DFT results

1. Co₃GaSn₅ (space group C2/m): DFT-r2SCAN plasma frequency 2.49 eV, RMS Fermi velocity 4.65 ×10⁵ m/s, ρ_0λ product 39.9 ×10⁻¹⁶ Ω m², lowest plasma frequency ω_p 2.14 eV, ω_p,max 2.75 eV, product of resistivity and electron mean free path along the most favourable axis 32.6 ×10⁻¹⁶ Ω m²